DFT results

Task: estimate the PBEsol result for orthorhombic Al<sub>2</sub>WTi in Pmmm, no. 47.
Answer: density of states within about 0.2 eV of the Fermi energy 0.519 states/eV per atom and avg. Fermi velocity v<sub>F</sub> 4.113 10⁵ m/s

Task: estimate the LDA (VWN) result for fcc Nb.
Answer: theoretical band gap 0.0 eV
In the lab, Nb (Im-3m) shows a band gap of 0 eV (a metal, no gap).

Q: What does PBEsol give for tetragonal InSc<sub>3</sub>N<sub>4</sub> in P4/mmm, no. 123?
A: The theoretical E<sub>g</sub> (direct) is 0.226 eV.

Q: What does PBEsol give for a 2D sheet of BiSbTe<sub>3</sub> (-3% biaxial strain in its plane)?
A: The ionization potential is 4.8 eV.